DFT results

With r²SCAN+rVV10, we obtain for Cs3Rb2TlCl6 (space group C2/m) a conduction-band density-of-states effective mass of 1.5 mₑ, a 300 K effective density of conduction-band states NC of 4.7e+19 cm^-3, a ΔE to next CB of 0.55 eV, an effective mass of holes of 3.7 mₑ, a valence band DOS mass of 4.7 mₑ and an effective density of states at the valence band edge at room temperature of 2.5e+20 cm^-3.
With DFT (r2SCAN), we obtain for intermetallic MgHf₅Zn₆ (space group Immm, orthorhombic) a mean net atomic charge of Mg from Bader analysis of 1.57 e, a mean net atomic charge of Hf from Bader analysis of 1.07 e and a mean net atomic charge of Zn from Bader analysis of -1.15 e.